| formula | symmetry | method | formation energy [eV/atom] |
|---|---|---|---|
| In₂Ga₃As₅ | R3m, rhombohedral | DFT (LDA) | -0.25 |